- intermetallic TiWIr₆ (P6̄m2, No. 187): OFR2 average volume per atom 14.3 Å3/atom
- indium gallium phosphide (In₅GaP₆) (P3m1, No. 156): GW (G₀W₀@PBE) computed VBM–CBM gap 1.10 eV